Calculated properties

Q: What does HSE give for the Fe interstitial adjacent to the H interstitial (Fe_i–H_i) in Si (silicon) (charge +2, spin 3/2, about Cs symmetry, nucleus: Si with 4 Si at 2.35 to 2.39 Å and 1 Fe at 2.81 Å, 2.81 Å from the atom with the most spin)?
A: The Voronoi spin population of the atom is -0.015 electrons, the l = 0 projected spin population in the atom's PAW sphere is 0.001 electrons, the integrated p spin density inside the atomic PAW sphere is -0.009 electrons and the d-orbital spin population in the atom's PAW sphere is 0.002 electrons.

Task: estimate the HSE result for Cu on Si's site in α-quartz SiO2 (P3221) (charge -2, spin 1/2, about C2 symmetry, nucleus: Si with 4 O at 1.56 to 1.65 Å, 3.12 Å from the atom with the most spin, mean of 2 alike).
Answer: Voronoi spin population of the atom 0.003 electrons, integrated p spin density inside the atomic PAW sphere 0.001 electrons and d-orbital spin population in the atom's PAW sphere 0.001 electrons

Q: What does PBEsol on HSE06 geometries give for Hf-site La adjacent to an O monovacancy (La_Hf–V_O) in m-hafnia (charge +2, spin 1/2, on the O site with 3 Hf at a mean 2.08 Å, about C1 symmetry, nucleus: Hf with 6 O at 1.98 to 2.13 Å, 2.13 Å from the atom with the most spin)?
A: The Voronoi spin population of the atom is -0.015 electrons.

Q: What does r2SCAN on HSE06 geometries give for Si-site Al adjacent to a C monovacancy (Al_Si–V_C) in 4H-silicon carbide (P6_3mc) (4H polytype, charge -2, spin 1/2, on the hexagonal site of Si and the quasi-cubic site of C, about Cs symmetry, nucleus: C with 4 Si at 1.85 to 1.91 Å, 3.73 Å from the atom with the most spin, mean of 2 alike)?
A: The Voronoi spin population of the atom is 0.009 electrons.